1. wurtzite AlN, (V$_{\mathrm{Al}}$ + Ga$_{\mathrm{Al}}$) complex, charge -2, spin 1/2, about Cs symmetry, nucleus: N with 3 Al at 1.79 to 1.80 Å, 3.49 Å from the atom with the most spin: DD-PBE0 on HSE06 geometries (remark: rough, as it's sensitive to the k-mesh) isotropic ¹⁴N hyperfine coupling a 1.11 MHz, axial ¹⁴N hyperfine coupling b (A∥ = a + 2b) 1.19 MHz
2. cubic BN, Ni$_{\mathrm{B}}$, charge +1, spin 1, about Cs symmetry, nucleus: N with 3 B at 1.53 to 1.57 Å and 1 Ni at 1.77 Å, 1.77 Å from the atom with the most spin, mean of 2 alike: r2SCAN on HSE06 geometries (remark: in a test radical the isotropic part was over 25% off the all-electron value) isotropic ¹⁴N hyperfine coupling a 9.24 MHz, axial ¹⁴N hyperfine coupling b (A∥ = a + 2b) 5.89 MHz